Simulation summary

Pt8In2P (space group P4/mmm), neutral In-on-Pt antisite (site 3 of 3), 33-atom cell, from the pure elements by mBEEF (remark: doubtful: it includes the strain energy of another functional's geometry) => ΔE_f 0.5 eV
Au2AsPO8 (space group P-4) by HSE06 => density 6.534 g/cc, ⟨d_NN⟩ 1.680 Å, cell length a 5.977 Å, c-axis length 4.466 Å, average distance d_avg from As to the 4 nearest atoms 1.698 Å, average distance d_avg from P to the 4 nearest atoms 1.544 Å
HgCdZn2Te4 (space group I-42m, no. 121) by r²SCAN => theoretical electronic band gap 0.9 eV
Ti6Al7 (space group R-3m) by r²SCAN => density of electronic states g(E) within roughly 0.4 eV on either side of the Fermi level 0.576 states/eV per atom
CrPO5 (space group Cc, no. 9) by GW (G0W0 from r2SCAN) => theoretical width of the largest electronic gap close to E_F 3.151 eV, theoretical electronic gap between occupied and empty levels 3.151 eV
BeLiAs(11-20) surface (space group P63mc, no. 186), 3.8 Å slab by HSE06 => IP 4.2 eV
CuInCl4 (space group I-4), Al substituting for In, 12.5% Al by DD-r2SCANH => theoretical width of the largest electronic gap close to E_F 4.161 eV, theoretical electronic gap between occupied and empty levels 4.161 eV
pyrite-type ruthenium dioxide, C_O defect, 1 of 16 replaced by r²SCAN => density of electronic states g(E) within roughly 0.4 eV on either side of the Fermi level 0.521 states/eV per atom